Y5Si3/ZnO(000-1) interface | DFT (r2SCAN) | interfacial energy per unit area (γ_int) -4.69 J/m^2